First-principles data

| Crystal | Symmetry | System | Functional | Remark | Substitutional energy [eV] |
|---|---|---|---|---|---|
| trigonal strontium disilicide | P-3m1, #164 | As_Si center, 1 of 18 replaced | PET-OMAD-S (machine-learned potential) | - | 0.13 |
| hexagonal molybdenum phosphide | P-6m2, #187 | Sb_P center, +2% biaxial strain in the (0001) plane, 1/18 doping | PET-MAD-S 1.6 (machine-learned potential) | - | 2.53 |
| Pb2ZrTiO6 | I4mm | F substituting for O (site 2 of 3), 1 in 18 | SevenNet-0 (machine-learned potential) | - | -0.73 |
| rhombohedral GaInZn3O6 | R3m, #160 | Cd_In center, 1 of 4 replaced | DFT-PBEsol | - | 2.83 |
| tetragonal In3As2Sb | I-4m2, #119 | Te_Sb center, 1 of 5 replaced | revPBE | doubtful: it includes the strain energy of another functional's geometry | -0.37 |
| B2 AlIr | Pm-3m, #221 | Ge_Al center, 1 of 16 replaced | PET-OMAD-S (machine-learned potential) | - | 1.92 |
| 6R-CaSi2 | R-3m | Ga substituting for Si (site 1 of 2), 1 in 16 | DFT-r2SCAN | doubtful: it includes the strain energy of another functional's geometry | -0.29 |
| monoclinic Pd3YN2I2 | Cc, #9 | Te_I center (3-fold site), 1 of 8 replaced | r²SCAN+rVV10 | doubtful: it includes the strain energy of another functional's geometry | 1.02 |
| monoclinic Si2GeO6 | C2, #5 | Ag_Ge center, 1 of 4 replaced | DFT-r2SCAN | - | 9.12 |
| Sc3GaN4 | R-3m | Hg substituting for Ga, 1 in 4 | DFT-PBE | - | 4.49 |
| Pt5S3Se7 | P3m1 | As substituting for Se (site 6 of 7), 1 in 21 | PET-OMAD-S (machine-learned potential) | doubtful: it includes the strain energy of another functional's geometry | 0.29 |
| hexagonal VMoS4 | P-6m2, #187 | Fe_Mo center, 1 of 4 replaced | MACE-MPA-0 (machine-learned potential) | doubtful: it includes the strain energy of another functional's geometry | 2.29 |
| cubic SnTiBa2O6 | Fm-3m, #225 | Bi_Sn center, 1 of 4 replaced | DFT-PBEsol | - | 2.93 |
| costibite (cobalt antimony sulfide) | - | Mn_Co center, 1 of 8 replaced | DFT-PBEsol | - | 0.41 |
| rhombohedral MoV2NbO6 | R3, #146 | Zr_Nb center, 1 of 4 replaced | PBE+D2 | doubtful: it includes the strain energy of another functional's geometry | -1.86 |
| tetragonal Bi2Se | I41/amd, #141 | Te_Se center, 1 of 8 replaced | PET-MAD-S 1.6 (machine-learned potential) | - | 0.24 |
| A15 Nb3Ga | Pm-3n | Pb substituting for Ga, 1 in 8 | rev-vdW-DF2 | doubtful: it includes the strain energy of another functional's geometry | 1.69 |
| cubic Al2PdLi | Fm-3m, #225 | Ag_Li center, 1 of 8 replaced | MACE-MPA-0 (machine-learned potential) | - | 1.05 |
| trigonal AlGaB2N4 | P3m1, #156 | O_N center (next to 1 B), 1 of 16 replaced | SevenNet-0 (machine-learned potential) | - | -1.94 |
| trigonal Al2InN3 | P3m1, #156 | Cd_Al center (site 2 of 4), 1 of 12 replaced | DFT-PBEsol | - | 5.03 |
| tetragonal boron thiophosphate | I-4, #82 | Si_B center, 1 of 5 replaced | PBEsol+D3(BJ) | doubtful: it includes the strain energy of another functional's geometry | 0.99 |
| trigonal Ni2CoSi6 | P-3m1, #164 | Pt_Ni center, 1 of 8 replaced | PET-OMat-S (machine-learned potential) | - | -0.05 |
| trigonal tin(IV) nitride | P31c, #159 | C_N center (site 4 of 4), 1 of 16 replaced | DFT-r2SCAN | - | 2.67 |
| C54 TiSi2 | Fddd | In substituting for Si, under +2.4% of biaxial strain in the (001) plane, 1 in 24 | DFT-r2SCAN | doubtful: it includes the strain energy of another functional's geometry | 1.33 |